First-principles data

According to DFT (r2SCAN), MnScGaS4 (Pnma, orthorhombic) has a bulk modulus B of 64 GPa.
According to DFT (r2SCAN), Sr2PbNbO6 (P2_1/c, monoclinic) (wavelength: 633, thickness: 10) has a polarization contrast in reflectance at 633 nm of 0 points.
According to DFT (r2SCAN), the (10-12) surface of BaPd (P6_3/mmc, hexagonal) has an E_surf of 0.6 J/m^2.
According to DFT (r2SCAN), TiNb3 (Immm, orthorhombic) has a ρ_ph(300 K) along the best-conducting direction (r2SCAN) of 35.13 μΩ-cm, a resistivity anisotropy ρ_max/ρ_min (r2SCAN) of 1.78, a ρ_ph(77 K) from Ziman's formula with r2SCAN of 8.10 μΩ-cm, a temperature coefficient of the phonon-limited resistivity at room temperature in r2SCAN of 0.354 % per K, a Drude momentum relaxation time at room temperature calculated with r²SCAN of 2.8 fs and a plasma energy ħω_p (r2SCAN) of 6.10 eV.
According to DFT (r2SCAN), Mg2ZnN2 (P3m1) has a D_calc of 4.16 g/cm³, an energy relative to the most stable decomposition products of 87 meV atom⁻¹ and an E_coh of 3.48 eV/atom.
According to HSE06+D3, Ge3N4 (R-3m, rhombohedral) has a cell volume per atom of 11 Å^3/atom.
At the HSE06+D3 level, POF3 (R3m, rhombohedral) shows a calculated smallest direct gap of 8.29 eV, a D_calc of 2.08 g/cm³ and an energy relative to the most stable decomposition products of 22 meV atom⁻¹. Experimentally, POF3 (phase not stated) has a density of 1.7 g/cm³ (at the melting point).
According to HSE06+D3, TiOCl2 (P6_3/mmc, hexagonal) has a calculated bandgap of 1.3 eV.
According to DFT (r2SCAN), the (20-21) surface of Zr2BeB3 (P6/mmm, hexagonal) has a workfunction of 4.0 eV.
At the DFT (r2SCAN) level, CaB2C16 (Cmmm) shows a D_calc of 1.91 g/cm³, an energy relative to the most stable decomposition products of 31 meV atom⁻¹, an E_coh of 7.26 eV/atom and a DOS(E_F) of 0.00 per eV per atom.
According to r²SCAN+rVV10, the (103) surface of La2O2Te (I4/mmm) has an E_surf of 0.8 J/m^2.
At the DFT (r2SCAN) level, the (131) surface of Tb6IrSe5 (C2/m, monoclinic) shows an E_surf of 0.8 J/m^2.
At the DFT (r2SCAN) level, the (110) surface of Cs2Zn2(SO4)3 (P2_13, cubic) (remark: perhaps lowered by a distortion) shows an E_surf of 0.4 J/m^2.
According to hybrid DFT (HSE06), InAl3Sb4 (P-43m) has a calculated smallest direct gap of 1.51 eV.
According to DFT (r2SCAN), Ni3PdAs4 (P-3m1, trigonal) has a net magnetization of 0.0 μB per atom.
According to DFT (r2SCAN), Hf2Zr2Ta2O13 (C2/m, monoclinic) has a D_calc of 6.88 g/cm³, an energy relative to the most stable decomposition products of 33 meV atom⁻¹ and an E_coh of 7.54 eV/atom.